[HSE06 hybrid DFT] LuBi2O4F in I-4m2: net spin moment = 0.00 Bohr magnetons per atom
[r2SCAN meta-GGA] Li3Ni4Zn4Ga5 in P-43m: net spin moment = 0.00 Bohr magnetons per atom